Computed values

Formula & Symmetry & System & Functional & DOS near EF (about ±0.4 eV) [states/eV per atom] \\
\hline
CaAuAgIn & F-43m & - & r2SCAN+SOC & 0.378 \\
hexagonal Zr4GaC2P & P-6m2 & - & PBEsol & 0.429 \\
monoclinic Hf6ZrCN6 & Cm & O on the N site (O_N) (site 2 of 6), 1 in 18 & HSE03 & 0.245 \\
rhombohedral Pt6TeSe5 & R32 & - & PBEsol & 0.551 \\